Simulation summary

We ran HSE on SnPbHf<sub>2</sub>O<sub>6</sub> [R3m, No. 160] (remark: doubtful: it includes the strain energy of another functional's geometry) and found that its energy of mixing from PbHfO3 and SnHfO3 in the R3c structure is 1.421 meV/atom.